AsBeHSr (space group P3m1) by HSE06 → volume 16 Å³/atom
Al₂As₄SnZn (space group I-42m) by LDA → calculated band gap 0.8 eV
NO₂TiY (space group I2₁2₁2₁) by PBEsol (remark: without LO-TO splitting) → top optical phonon 869 cm-1
L10 MnPd (space group P4/mmm), -2.25% uniaxial strain along [110], other dimensions held by PBEsol+DMFT → calculated band gap 0.0 eV